First-principles data

Sr4InP (strontium indium phosphide) (space group C2/c) by DFT (r2SCAN) → 44 component of the elastic stiffness tensor in Voigt notation 10.5 GPa, 55 component of the elastic stiffness tensor in Voigt notation 16.8 GPa, 66 component of the elastic stiffness tensor in Voigt notation 8.7 GPa, 15 component of the elastic stiffness tensor in Voigt notation 9.9 GPa, 25 component of the elastic stiffness tensor in Voigt notation 1.0 GPa, 35 component of the elastic stiffness tensor in Voigt notation 0.1 GPa
AgRuF7 (silver ruthenium fluoride) (space group P2_1/c) by r²SCAN+rVV10 → 44 component of the elastic stiffness tensor in Voigt notation 5.8 GPa, 55 component of the elastic stiffness tensor in Voigt notation 14.7 GPa, 66 component of the elastic stiffness tensor in Voigt notation 6.2 GPa, 15 component of the elastic stiffness tensor in Voigt notation -6.6 GPa, 25 component of the elastic stiffness tensor in Voigt notation -4.2 GPa, 35 component of the elastic stiffness tensor in Voigt notation 3.9 GPa
VNi5Al4 intermetallic (space group P4/mmm) by DFT (r2SCAN) → 11 component of the elastic stiffness tensor in Voigt notation 229 GPa, 12 component of the elastic stiffness tensor in Voigt notation 140 GPa, 13 component of the elastic stiffness tensor in Voigt notation 167 GPa, 33 component of the elastic stiffness tensor in Voigt notation 206 GPa, 44 component of the elastic stiffness tensor in Voigt notation 137 GPa, 66 component of the elastic stiffness tensor in Voigt notation 126 GPa
Fe2Pd3Pt3 (space group Pmmm) by DFT (r2SCAN) → 44 component of the elastic stiffness tensor in Voigt notation 102 GPa, 55 component of the elastic stiffness tensor in Voigt notation 104 GPa, 66 component of the elastic stiffness tensor in Voigt notation 108 GPa
PaBr11 (protactinium bromide) (space group P-1) by r²SCAN+rVV10 → 24 component of the elastic stiffness tensor in Voigt notation -1.6 GPa, 25 component of the elastic stiffness tensor in Voigt notation -0.8 GPa, 26 component of the elastic stiffness tensor in Voigt notation 0.4 GPa, 34 component of the elastic stiffness tensor in Voigt notation 1.7 GPa, 35 component of the elastic stiffness tensor in Voigt notation -3.4 GPa, 36 component of the elastic stiffness tensor in Voigt notation -0.3 GPa
LaMg2Ni2 intermetallic (space group C2/m) by DFT (r2SCAN) → 44 component of the elastic stiffness tensor in Voigt notation 44.1 GPa, 55 component of the elastic stiffness tensor in Voigt notation 27.2 GPa, 66 component of the elastic stiffness tensor in Voigt notation 19.8 GPa, 15 component of the elastic stiffness tensor in Voigt notation 3.5 GPa, 25 component of the elastic stiffness tensor in Voigt notation -7.5 GPa, 35 component of the elastic stiffness tensor in Voigt notation -6.0 GPa
Bi2SbAs (space group R3m) by r²SCAN+rVV10 → 11 component of the elastic stiffness tensor in Voigt notation 74.2 GPa, 12 component of the elastic stiffness tensor in Voigt notation 29.7 GPa, 13 component of the elastic stiffness tensor in Voigt notation 17.8 GPa, 33 component of the elastic stiffness tensor in Voigt notation 33.1 GPa, 44 component of the elastic stiffness tensor in Voigt notation 7.1 GPa, 14 component of the elastic stiffness tensor in Voigt notation -3.5 GPa
V2Rh5Pt5 (space group C2/m) by DFT (r2SCAN) → 46 component of the elastic stiffness tensor in Voigt notation 0.1 GPa